Task: estimate the r²SCAN result for vacant O site near the boundary between non-crystalline ZrO2 and non-crystalline Al2O3 (interface 1, depth 4.1 Å into a-Al2O3, 3 aluminum neighbors) (remark: one site in one model; shallow levels aren't counted; a nearby site is lower; a lower state of another sort isn't counted; includes a wider rearrangement of the stack; a lower structure may be missing).
Answer: stable charge with the Fermi level at the VBM of amorphous ZrO2 2 e and stable charge with the Fermi level at the CBM of amorphous ZrO2 0.00 e